Task: estimate the PBE result for HfZrSi2O8 (C222) (uniaxial [100] strain of +1%).
Answer: strain energy E_s 0.628 meV per atom and σ (uniaxial, tension positive) 1.764 GPa

Task: estimate the PBEsol result for WMoRuO9 (P4mm) ((110) biaxial strain, ε_∥ = +2%, ε_⊥ = 0).
Answer: ⟨d_NN⟩ 1.868 angstrom, shortest center-to-vertex distance in the O coordination polyhedron 1.820 angstrom and distance from oxygen to the furthest atom in its first coordination sphere 2.052 angstrom

Q: What does LAK give for Pb2ZnO3 (C2/m)?
A: The cell volume per atom is 20.7 A^3/atom.

Task: estimate the GW (G₀W₀@PBE) result for NaCl-type strontium sulfide.
Answer: computed minimum direct band gap 4.495 eV
In experiments on SrS (Fm-3m), the smallest direct gap is 4.83 eV (NaCl structure, 2 K, at X).

Task: estimate the PBEsol result for TiMoN (Imma) (uniaxial [010] strain of +0.5%).
Answer: DOS within ~0.2 eV of E_F 0.606 states/eV per atom, strain energy E_s 0.367 meV per atom and σ (uniaxial, tension positive) 2.027 GPa

Task: estimate the PBE result for In2Ga5As7 (R3m) ((0001)-plane biaxial strain: -1%).
Answer: strain along the (0001) plane normal 0.492 %

Task: estimate the PBEsol result for CdAl2S4 (Fd-3m) (on the lattice of ZnAl2S4).
Answer: harmonic average of the effective mass of holes over crystal directions 0.590 m₀

Q: What does GLLB-SC give for Na2PdC2 (P-3m1) ((0001)-plane biaxial strain: +1.2%)?
A: The electron effective mass m* is 0.31 m₀.